In2Ca4N in I41/amd by PBEsol => density of states within about 0.4 eV of the Fermi level 0.309 states/eV per atom
GaAlNAs in P3m1, neutral N vacancy, 36-atom cell by LDA => density of states within about 0.4 eV of the Fermi level 0.203 states/eV per atom
Ge3C in P-4m2 by GFN1-xTB (tight binding) => density of states within about 0.4 eV of the Fermi level 0.049 states/eV per atom
HfZrCN in P3m1, neutral N vacancy, 36-atom cell by PBEsol => density of states within about 0.4 eV of the Fermi level 0.292 states/eV per atom
ReW3S8 in Pmm2 by vdW-DF-cx => density of states within about 0.4 eV of the Fermi level 0.224 states/eV per atom
CaIn2 in P63/mmc, Sc substituting for Ca, 1 in 12 by PBE => density of states within about 0.4 eV of the Fermi level 0.261 states/eV per atom
Zr2CN in Pmmm, N-site S (S_N), in-plane biaxial strain of +3%, (100) orientation (pseudocubic {110}), 1-in-8 substitution by RPBE => density of states within about 0.4 eV of the Fermi level 0.268 states/eV per atom
WGeSi in I4mm by vdW-DF-C09 => density of states within about 0.4 eV of the Fermi level 0.193 states/eV per atom
HfSiTe, sheet, under +0.5% of biaxial strain in its plane by WC (remark: doubtful) => density of states within about 0.4 eV of the Fermi level 0.273 states/eV per atom
HfTi3Si2Ge2 in Fmmm by PBEsol => density of states within about 0.4 eV of the Fermi level 0.614 states/eV per atom
NbHfC2 in P4/mmm by r²SCAN+SOC => density of states within about 0.4 eV of the Fermi level 0.255 states/eV per atom
C15 Zn2Hf in Fd-3m, Hf-site Mo (Mo_Hf), 1-in-8 replacement by LDA => density of states within about 0.4 eV of the Fermi level 0.854 states/eV per atom
ZrWCS in P-6m2, Br substituting for S (next to 6 Zr), 1 in 8 by PBEsol => density of states within about 0.4 eV of the Fermi level 0.434 states/eV per atom
PtCo2Ti3GeSi2 in Amm2 by PBE => density of states within about 0.4 eV of the Fermi level 0.781 states/eV per atom, energy of mixing from Ti3Co3GeSi2 and Ti3Pt3GeSi2 in the P31m structure -1.442 meV/atom
Nb2W2C3 in I4/mmm by PBE => density of states within about 0.4 eV of the Fermi level 0.483 states/eV per atom
In4CuMgS8 in F-43m by PBEsol (remark: doubtful) => density of states within about 0.4 eV of the Fermi level 0.315 states/eV per atom
ZrHf5N6 in P-6m2 by rev-vdW-DF2 => density of states within about 0.4 eV of the Fermi level 0.230 states/eV per atom
WTi3Si3Ge in Pm, neutral Ge-on-W antisite, 32-atom cell by r2SCAN => density of states within about 0.4 eV of the Fermi level 0.517 states/eV per atom
Ru2Nb3Ta3C4 in P-3m1, Ru-site Ge (Ge_Ru), with 16.7% germanium by r2SCAN => density of states within about 0.4 eV of the Fermi level 0.470 states/eV per atom
OsNi3B4 in Pm by PBEsol => density of states within about 0.4 eV of the Fermi level 0.369 states/eV per atom
MnMg14Ca in Amm2, neutral missing Mg atom (V_Mg) (site 6 of 7), 32-atom supercell by LDA => density of states within about 0.4 eV of the Fermi level 0.531 states/eV per atom, spin polarisation near the Fermi level -20.21 %, net spin moment of the cell 7.268 μB, largest spin moment on one atom 3.847 μB
Re2BiCsO8 in P-3m1 by LDA => density of states within about 0.4 eV of the Fermi level 0.365 states/eV per atom
TaWMo2Se8 in Pmm2, Sb substituting for Se (next to 1 Mo and 2 W), 1 in 16 by GFN1-xTB (tight binding) => density of states within about 0.4 eV of the Fermi level 0.386 states/eV per atom
BiCuOTe in P4/nmm, O-site N (N_O), with 25% nitrogen by PW91 => density of states within about 0.4 eV of the Fermi level 0.226 states/eV per atom
WZrN2 in P-6m2, neutral Zr self-interstitial (Zr_i), 32-atom supercell by r2SCAN => density of states within about 0.4 eV of the Fermi level 0.376 states/eV per atom
pyrite-type palladium diarsenide by optB88-vdW => density of states within about 0.4 eV of the Fermi level 0.299 states/eV per atom
TaMoC2 in P-6m2, Mn substituting for Ta, 1 in 9 by LDA => density of states within about 0.4 eV of the Fermi level 0.422 states/eV per atom
MoW4Nb2 in Fmm2 by SCAN => density of states within about 0.4 eV of the Fermi level 0.447 states/eV per atom
CaCu5-type Co5Y, Co-site Zn (Zn_Co) (6-fold site), with 3.33% zinc by PBEsol => density of states within about 0.4 eV of the Fermi level 1.394 states/eV per atom, spin polarisation near the Fermi level -63.10 %, net spin moment of the cell 38.53 μB, largest spin moment on one atom 1.453 μB
ditungsten carbide (W2C) in P-31m, C-site Cl (Cl_C) (site 1 of 2), 1-in-9 replacement by AM05 => density of states within about 0.4 eV of the Fermi level 0.557 states/eV per atom
NiMoP in P-62m by PBE => density of states within about 0.4 eV of the Fermi level 0.682 states/eV per atom
Fe9Co7 in Pm-3m by PBE => density of states within about 0.4 eV of the Fermi level 0.666 states/eV per atom, spin polarisation near the Fermi level -36.20 %, largest spin moment on one atom 2.725 μB